r2SCAN+rVV10 run on bixbyite (Ia-3) In2O3 with a hydroxylated (111) face carrying bridging OH at an areal density of 3.4 nm⁻², surface O atom (bonded to 3 In, and to In of the adsorbate; 0.4 Å below the adsorbate-free surface's top heavy atom) beside the adsorbed product of the step O-InMe2* + H2O2 → O-InMe(OMe)* + H2O (earlier: InMe3 binds at O-H and loses Me as CH4), θ = 0.56 nm⁻² (remark: the product may have lower forms) finished: minimum O–In bond length = 2.17 angstrom, O-In bond length (max) = 2.33 angstrom, bond length between surface O and adsorbate In = 2.08 angstrom